Simulation summary

formula, symmetry, system, functional, remark, result
Pt5AlP, P4/mmm, "(100) surface plane, outermost layer half a layer of Pt2Al, subsurface Pt3P", r2SCAN, -, azimuthally averaged tensile surface stress 1.3 N/m
AsS2, P21, self-trapped electron, r2SCAN+rVV10, no self-trapped carrier was found, energy gain of the trapped state over the delocalized state 0.00 eV
anti-Ruddlesden-Popper Ca4Sb2O, I4/mmm, "substitutional Se impurity at the Sb site, in the growth that favours it most", r2SCAN+rVV10 with HSE06 band edges, -, formation energy (EF = Eg/2) 0.02 eV
Mg2NiO3, C2/m, "(111) surface plane, outermost layer MgNiO2, subsurface Mg2O2", r2SCAN+U, -, surface energy 1.8 J m-2